2H-MoS2 (P63/mmc), Se on S's site next to interstitial H, 2H polytype, at the measured lattice, charge -1
functional: r2SCAN
remark: such values missed their lab check, which had only other elements
S 2p XPS binding energy shift from the pristine host (initial-state approximation, one atom 6.5 Å away from the defect center): -0.32 eV

zinc blende ZnS, Ge incorporated on the Zn sublattice, defect charge of +2
functional: r2SCAN
remark: such values missed their lab check, which had only other elements
S 2p ΔBE (initial state, defective minus perfect crystal, 4-atom average at 2.3 Å from the defect center): 1.74 eV
Zn 2p ΔBE (initial state, defective minus perfect crystal, 12-atom average at 3.9 Å from the defect center): 0.89 eV

tungstenite (WS₂) (P6₃/mmc, No. 194), W vacancy defect adjacent to Nb incorporated on the W sublattice, polytype 2H, measured unit-cell dimensions, charge q = -1
functional: r2SCAN
remark: such values missed their lab check, which had only other elements
S 2p BE(defective) − BE(pristine), initial state only, 2-atom mean for the higher-valued of 2 kinds of site at 3.7 Å from the defect centre: -0.67 eV
W 4f XPS binding energy shift from the pristine host (initial-state approximation, one atom 4.1 Å away from the defect center): -0.10 eV
W 4f binding energy shift from the defect-free crystal in the initial-state approximation, for one atom 4.2 Å from the defect centre (lower value of 2 site types at this distance): -0.41 eV
W 4f BE(defective) − BE(pristine), initial state only, single atom, higher-valued of 2 kinds of site at 4.2 Å from the defect centre: -0.11 eV
W 4f binding energy shift from the defect-free crystal in the initial-state approximation, for one atom 4.7 Å from the defect centre (lower value of 2 site types at this distance): -0.43 eV
W 4f BE(defective) − BE(pristine), initial state only, single atom, higher-valued of 2 kinds of site at 4.7 Å from the defect centre: -0.12 eV